DFT results

TlBr2 (Pnna) / r2SCAN+rVV10 / n(Tl 6s) per atom summed over filled states 1.6 / mean energy of the filled thallium 6s states measured from the valence band edge -4.09 eV / n(Tl 6p) per atom summed over filled states 1.1 / n(Br 4p) per atom summed over filled states 5.3 / mean energy of the filled bromine 4p states measured from the valence band edge -1.44 eV
CeMgPa2O8 (I-4m2) / r2SCAN / n(Pa 5f) per atom summed over filled states 1.5 / mean energy of the filled protactinium 5f states measured from the valence band edge -1.63 eV / n(O 2p) per atom summed over filled states 4.7 / mean energy of the filled oxygen 2p states measured from the valence band edge -1.97 eV
KLiPu2Cl8 (P2/m) / r2SCAN+U / n(K 3p) per atom summed over filled states 6.0 / mean energy of the filled potassium 3p states measured from the valence band edge -12.19 eV / n(Pu 6d) per atom summed over filled states 1.7 / n(Pu 5f) per atom summed over filled states 5.2 / mean energy of the filled plutonium 5f states measured from the valence band edge -0.49 eV / n(Cl 3p) per atom summed over filled states 5.5
TlLa2AgS4 (Cmcm, #63) / r2SCAN+rVV10 / n(Tl 6s) per atom summed over filled states 1.9 / mean energy of the filled thallium 6s states measured from the valence band edge -4.24 eV / n(Tl 6p) per atom summed over filled states 0.9 / n(Ag 4d) per atom summed over filled states 9.8 / mean energy of the filled silver 4d states measured from the valence band edge -3.74 eV / n(La 5d) per atom summed over filled states 1.8
Cu2Si2AsP3 (C2, #5) / r2SCAN / n(Cu 3d) per atom summed over filled states 9.6 / band center ε_3d − EF of occupied Cu states -3.13 eV / n(Si 3p) per atom summed over filled states 2.5 / n(As 4s) per atom summed over filled states 1.6 / band center ε_4s − EF of occupied As states -10.98 eV / n(As 4p) per atom summed over filled states 3.7
FeAl2Se3S (P1, #1) / r2SCAN / n(Fe 3d) per atom summed over filled states 6.4 / mean energy of the filled iron 3d states measured from the valence band edge -3.08 eV / n(Al 3p) per atom summed over filled states 1.6 / n(Se 4p) per atom summed over filled states 4.7 / mean energy of the filled selenium 4p states measured from the valence band edge -3.14 eV / n(S 3p) per atom summed over filled states 4.8
Ba2Ag2AsP (P-6m2, #187) / r2SCAN+rVV10 / n(Ba 5p) per atom summed over filled states 6.0 / mean energy of the filled barium 5p states measured from the valence band edge -13.82 eV / n(Ag 4d) per atom summed over filled states 9.8 / mean energy of the filled silver 4d states measured from the valence band edge -5.23 eV / n(As 4s) per atom summed over filled states 1.8 / mean energy of the filled arsenic 4s states measured from the valence band edge -10.73 eV
Li2CdW2O8 (P-1, #2) / r2SCAN / n(Cd 4d) per atom summed over filled states 9.9 / mean energy of the filled cadmium 4d states measured from the valence band edge -6.24 eV / n(W 5d) per atom summed over filled states 3.1 / mean energy of the filled tungsten 5d states measured from the valence band edge -4.27 eV / n(O 2p) per atom summed over filled states 4.9 / mean energy of the filled oxygen 2p states measured from the valence band edge -2.60 eV
Li3As (P63/mmc, #194) / r2SCAN / n(As 4s) per atom summed over filled states 1.7 / mean energy of the filled arsenic 4s states measured from the valence band edge -9.79 eV / n(As 4p) per atom summed over filled states 4.9 / mean energy of the filled arsenic 4p states measured from the valence band edge -1.67 eV
MgGa2O4 (R3m, #160) / r2SCAN / n(Ga 4s) per atom summed over filled states 0.5 / mean energy of the filled gallium 4s states measured from the valence band edge -5.25 eV / n(Ga 4p) per atom summed over filled states 0.7 / mean energy of the filled gallium 4p states measured from the valence band edge -3.20 eV / n(O 2p) per atom summed over filled states 5.1 / mean energy of the filled oxygen 2p states measured from the valence band edge -2.00 eV
Ba3In2Sn9 (Immm, #71) / r2SCAN / n(Sn 5s) per atom summed over filled states 1.6 / band center ε_5s − EF of occupied Sn states -7.01 eV / n(Sn 5p) per atom summed over filled states 2.7 / band center ε_5p − EF of occupied Sn states -2.88 eV
Co5Ga3Sn2 (Cmcm) / r2SCAN / n(Co 3d) per atom summed over filled states 7.9 / band center ε_3d − EF of occupied Co states -2.00 eV / n(Ga 4s) per atom summed over filled states 1.2 / band center ε_4s − EF of occupied Ga states -6.83 eV / n(Ga 4p) per atom summed over filled states 2.3 / band center ε_4p − EF of occupied Ga states -3.88 eV
Er3Fe4Ge4 (Immm) / r2SCAN / n(Er 5d) per atom summed over filled states 2.3 / band center ε_5d − EF of occupied Er states -2.80 eV / n(Fe 3d) per atom summed over filled states 6.7 / band center ε_3d − EF of occupied Fe states -2.64 eV / n(Ge 4s) per atom summed over filled states 1.4 / band center ε_4s − EF of occupied Ge states -9.20 eV
Ba7Tl3O2 (Cmmm) / r2SCAN / n(O 2p) per atom summed over filled states 5.3 / band center ε_2p − EF of occupied O states -3.77 eV
LaBiO3 (R-3, #148) / r2SCAN / n(Bi 6p) per atom summed over filled states 1.4 / mean energy of the filled bismuth 6p states measured from the valence band edge -3.21 eV / n(O 2p) per atom summed over filled states 4.9 / mean energy of the filled oxygen 2p states measured from the valence band edge -1.96 eV
ZrNb2As (Cmcm) / r2SCAN / n(As 4p) per atom summed over filled states 3.6 / band center ε_4p − EF of occupied As states -4.51 eV